Calculations on RbYSTe (space group R3m) (at the lattice parameters of CsYSTe) with r2SCAN meta-GGA yield a calculated smallest direct gap of 2.127 eV.
With r2SCAN0, we obtain for Sc5Al3N8 (space group Pmmm) a calculated smallest direct gap of 2.499 eV.